First-principles data

With LDA, we obtain for Cr2NiAu (space group P4/mmm) an E_form of 0.2 eV atom⁻¹. Calculations on YPd (space group Pm-3m) with MEAM (force field) yield a mean atomic volume of 21 Å^3/atom. Calculations on C4H6N4O3S2 (space group P-1, triclinic) (at 4 GPa) with r²SCAN+D3(BJ)-ATM (remark: doubtful) yield a directionally averaged hole effective mass (harmonic mean) of 4.406 m_e. With PET-OMAD-S (machine-learned potential), we obtain for RbNa2Cu3P2 (space group R-3m) a bulk elastic modulus of 37 GPa.